First-principles data

At the r2SCAN level, P21/c ZrO2 containing clusters of neighboring substitutional Ge atoms at an overall cation fraction of 12.5% (Zr28Ge4O64 supercell, cell shape and volume relaxed to zero stress) (remark: the monoclinic phase is strongly distorted) shows a mean static k value at fixed strain of 20.7, a minimum principal value of the static relative permittivity tensor at fixed strain of 17.3, an intermediate principal component of the static permittivity tensor (clamped) of 21.2 and a largest principal static dielectric constant at fixed strain of 23.6. At the RPBE//rev-vdW-DF2 level, the reaction TiI4* → TiI3* + I* on Si/Ti-terminated C54-TiSi2(131) (axes a < b < c) (remark: the saddle has no imaginary mode on a rigid slab; it probably has a faster way to split) shows an activation energy (Ea) relative to the adsorbed reactant state of 0.00 eV and an energy of the activated complex relative to the reactant in the gas phase of -1.98 eV. According to RPBE on r2SCAN+rVV10 geometries, isolated Rh atom on defective free-standing ML 1H-MoS2 (one V_S, upper S sublayer) (remark: the same calculation in r2SCAN+rVV10 missed its lab check) has an E_bind at the most favourable binding site, free-atom reference, positive when bound of 3.88 eV, a penetration transition-state energy vs. free atom of 1.11 eV, an energy at the global minimum site vs. adatom on the pristine sheet of -1.53 eV and an energy at the top of the pass-through path measured from the adatom state on the pristine monolayer of 3.46 eV. According to r2SCAN+rVV10, the reaction [C2H3O2]* + Hf(MeCp)2Me(OMe) → Me* + [C2H3O2]Hf(MeCp)2(OMe)* (Hf(MeCp)2Me(OMe) = methoxo(methyl)bis(methylcyclopentadienyl)hafnium) at a full inhibitor layer of acetic acid (bound by AcOH → C2H3O2* + ½ H2; 7.4 per nm²), less one molecule per cell, on bare W(110) (1.48 nm² cell) (remark: not checked against measurements; from a constrained structure, not a true saddle) has a ΔE‡ relative to the separated reactants of 3.96 eV and an Ea from the adsorbed state of 4.50 eV. At the RPBE ΔSCF on r2SCAN+rVV10 geometries level, a surface Ru atom (bonded to 6 Al and 4 Ru, and to Cl of the adsorbate; level with the adsorbate-free surface's top heavy atom; one of 2 alike) beside reacted MoCl5 (split into Cl4Mo (on Al and Ru) and Cl (on Al and Ru)) on clean (110)-oriented RuAl surface (adsorbed at an areal density of 1.00/nm²) (remark: its lab check passed, but had no case like this; its calibration, in a metal, may not carry over; other products may be lower) shows a BE(Ru 3d5/2) relative to the Fermi edge with single-line experimental calibration of 278.64 eV. At the r2SCAN-D4//ωB97X-D3(BJ) level, the gas-phase dissociative ionization e⁻ + VOF2 → VOF⁺ + F + 2 e⁻ (remark: not checked against measurements) shows a thermochemical threshold Eth(0 K) of 14.54 eV. At the ωB97X-D3(BJ) level, the homogeneous gas-phase silylation step NbF5 + SiHCl3 → Nb(SiCl3)F4 + HF shows a length of the new niobium–silicon bond in the first reaction product of 2.59 Å, a Mayer bond index for the Nb-Si bond formed in the first product of 0.92, a charge on Nb in the first product from Hirshfeld population analysis of 0.95 e, a newly formed H–F bond distance in product 2 of 0.93 Å and a Mayer bond order of the new H-F bond in the second product of 0.97. At the PBEsol ΔSCF on r2SCAN+rVV10 geometries level, a surface Si atom (bonded to 6 Ni and Si, and to Mo of the adsorbate; 1.1 Å below the adsorbate-free surface's top heavy atom) beside intact adsorbed MoO2Cl2 on bare NiSi(010), in the setting Pnma, whose b is the shortest axis (coverage 0.89 per nm²) (remark: its lab check passed, but had no case like this; the thin slab distorts; the surface is metastable, as it has a lower form) shows a BE(Si 2p3/2) relative to the Fermi edge with single-line experimental calibration of 99.71 eV and a ΔEB(Si 2p3/2) relative to the substrate line of -0.06 eV. According to r2SCAN, an O atom (bonded to 3 In and 1 Ga; 3.31 Å from the defect) at an O vacancy (charge +2; the missing O was bonded to 2 In, 1 Ga and 1 Zn; nearest metals Zn at 2.1 Å, In at 2.4 Å, Ga at 2.5 Å, In at 2.7 Å and Zn at 3.3 Å) in amorphous In-Ga-Zn oxide (In:Ga:Zn = 3:1:1) (remark: not checked against measurements; a learned potential made the glass; includes a lasting rearrangement of the glass; without the cell's charged background, about 0.2 eV higher per unit of positive charge; with the core hole its sign may differ) has an initial-state O 1s core-level shift (CLS) from the mean O binding energy in the defect-free film of -0.19 eV and a defect-induced initial-state shift in the O 1s binding energy of the same atom of -0.04 eV. At the HSE06-D3(BJ)//r2SCAN+rVV10 level, tricarbonyl(trimethylenemethane)ruthenium adsorbed on a full inhibitor layer of butylphosphonic acid (bound by BuPO3H2 + OH* → PC4H10O3* + H2O; 3.4 per nm²) on amorphous TiO2 with 4.1 OH per 100 Å² of surface (surface cell area 1.46 nm²) (remark: not checked against measurements; one patch of a glass that a learned potential made) shows an E_ads of the molecule (negative = bound) of -0.76 eV. According to B2GP-PLYP-D3(BJ)//ωB97X-D3(BJ), the gas-phase ion-pair formation e⁻ + Ga(OMe)2 → Ga(OMe)⁺ + OCH3⁻ + e⁻ (remark: not checked against measurements) has a thermochemical threshold Eth(0 K) of 9.14 eV. According to r2SCAN, cleavage along the (10-11) plane of silicon carbide (P6_3mc) (4H, interlayer spacing 0.48 Å at the cut, complementary Si- and C-terminated faces) has a tensile stress across the cleavage plane when rigidly opened by 1.4 Å of 29.3 GPa, a tensile stress across the cleavage plane when rigidly opened by 1.9 Å of 8.18 GPa, a tensile stress across the cleavage plane when rigidly opened by 2.6 Å of 2.29 GPa and a tensile stress across the cleavage plane when rigidly opened by 3.6 Å of 0.43 GPa. At the scalar-relativistic PBE0 level, an isolated neutral In–Pt atom pair (collision: head-on, energy: CM frame, electronic state: lowest found) (remark: not checked against measurements; lacks spin-orbit coupling, which matters here) shows a closest-approach distance at 1 eV of 1.935 Å, a closest-approach distance at 3 eV of 1.865 Å, a closest-approach distance at 10 eV of 1.715 Å, a closest-approach distance at 30 eV of 1.516 Å, a closest-approach distance at 100 eV of 1.254 Å and a closest-approach distance at 300 eV of 1.002 Å. According to r2SCAN, a tantalum monovacancy in ditantalum silicide (I4/mcm) (remark: not checked against measurements) has an in-plane migration volume ΔVm (basal plane) of 3.3 Å³, an in-plane attempt frequency ν* (Vineyard), basal plane of 5.4 THz and an unstable-mode frequency (magnitude) at the saddle point for a jump in the ab plane of 2.4 THz. According to r2SCAN+rVV10//rev-vdW-DF2, BH2OC(CH3)(CHC(CH3)(O))(a) → BHOC(CH3)(CHC(CH3)(O))(a) + H(a) on ruthenium(0001) (remark: not checked against measurements) has a reaction energy for separately adsorbed reactants and products of -0.19 eV. At the rev-vdW-DF2//r2SCAN+rVV10 level, the reaction HCl(g) → HCl(surface, split or whole) on rearranged OH-bearing amorphous InGaZnO4 surface at an adsorbed HCl coverage of 1.7 nm⁻² (1.16 nm² supercell) (remark: not checked against measurements; a rebuilt layer, which a real surface needn't reach; one patch of a glass that a learned potential made) shows an average reaction energy from zero to this coverage of -1.70 eV and a mean differential reaction energy over the coverage step from 0.9 per nm² to this coverage of -1.48 eV. At the r2SCAN+rVV10 level, a wurtzite-type Al0.67Sc0.33N(0001) capacitor with Ti-terminated TiN(111) electrodes at zero bias (8 cation planes thick, ordered alloy with zigzag chains of the rarer cation, at -1% biaxial strain, rock-salt TiN strained to fit the film, abrupt single-domain model, planes counted from the interface that the polarization points away from) (remark: not checked against measurements; the electrode is strained by up to 6.5%) shows a g(EF) for cation layer 1 of 0.067 per eV per cation, a g(EF) for cation layer 2 of 0.0071 per eV per cation, a g(EF) for cation layer 3 of 0.00083 per eV per cation, a g(EF) for cation layer 4 of 0.00010 per eV per cation, a g(EF) for cation layer 5 of 0.00017 per eV per cation and a g(EF) for cation layer 6 of 0.00077 per eV per cation. At the B3LYP-D4/C-PCM level, the second transition state in the aqueous cleavage of the Si-Si bond of Si(AsH2)(SiH3)(OH)-SiH3 (a cluster model of silicon with arsenic) by HF2⁻ (3 further explicit waters, etchant at 1 mol/L, associative path; at this point: Si-Si breaks) shows a Si–Si(leaving group) distance of 3.435 Å and an imaginary frequency magnitude of 130 cm⁻¹. According to HSE06 on r2SCAN geometries, an O atom (bonded to 3 In and 1 Zn; 2.54 Å from the defect) at interstitial H (charge -1; as H on metal; nearest metals Zn at 1.8 Å, In at 1.9 Å, Zn at 2.4 Å, In at 3.3 Å and Zn at 3.4 Å) in amorphous In-Ga-Zn oxide (In:Ga:Zn = 2:1:2) (remark: such values missed their lab check; a learned potential made the glass; usually not the lowest form at this charge) has a ¹⁷O quadrupole coupling C_Q (eQV_zz/h) of -4.21 MHz. According to HSE06, an Al atom (bonded to 5 O at 1.76 to 2.09 Å; 0.3 Å into the amorphous In3GaZn2O8 from the interface) in a stack of amorphous Al2O3/amorphous In3GaZn2O8 heterostructure (remark: one small model of the interface) has a q_IAO(Al) in the ground state of 1.27 e. At the scalar-relativistic PBE0 level, an isolated neutral Nb–Te atom pair (lowest electronic state obtained, classical binary collision, repulsive part of the potential only, energy in the centre-of-mass frame) (remark: not checked against measurements) shows a transport cross section at 100 eV of 5.59 Å², a transport cross section at 300 eV of 3.48 Å², a transport cross section at 1000 eV of 1.90 Å² and a transport cross section at 3000 eV of 1.03 Å². According to r2SCAN, an In atom (neighbours O at 2.13, 2.14, 2.18, 2.25, 2.30 and 2.64 Å; nearest metal Zn at 2.88 Å; 4.76 Å from the defect) at an O vacancy (charge +1; the missing O was bonded to 1 Ga and 2 Zn; nearest metals Zn at 1.8 Å, Ga at 1.9 Å, Zn at 2.3 Å, Zn at 3.5 Å and Zn at 3.6 Å) in amorphous In-Ga-Zn-O (In:Ga:Zn = 1:1:4) (remark: not checked against measurements; a learned potential made the glass; this method's Ga and In couplings were 30 to 70% too small in two measured radicals; the isotropic part lacks core polarization; this form is never the stable one in HSE06) has an A_iso(¹¹⁵In) of 30.7 MHz, a ¹¹⁵In A-tensor principal value (smallest by absolute value) of 29.6 MHz, a middle eigenvalue of the In-115 hyperfine matrix (ordered by magnitude) of 29.9 MHz and a largest-magnitude eigenvalue of the In-115 hyperfine matrix of 32.7 MHz. At the PBEsol + dilute-defect thermodynamics with r2SCAN vibrations level, antisite silicon on the hafnium sublattice in hafnium disilicide (Cmcm) (remark: not checked against measurements) shows a log10 of the equilibrium defect concentration per lattice site at 400 °C in the stoichiometric crystal of -11.7, a base-10 logarithm of the equilibrium number of defects per lattice site at 400 °C in off-stoichiometric material with 0.2 at.% excess hafnium of -25.1 and a base-10 logarithm of the equilibrium number of defects per lattice site at 400 °C in off-stoichiometric material with 0.2 at.% excess silicon of -5.0. According to PBE0-D3(BJ), gaseous H2O has an electric dipole moment of 1.86 D, an ε_HOMO of -9.07 eV, a calculated E_LUMO − E_HOMO of 8.68 eV, a zero-point correction of 56.7 kJ/mol and a standard molar entropy at 298 K of 189 J/(mol K).